formula	method	remark	0 K dissociation energy [eV]
gas-phase bond cleavage in WF₂(OH)⁻ yielding WF(OH) + F⁻	ωB97M-V//ωB97X-D3(BJ)	not checked against measurements; a ground state's spin is unsure	2.94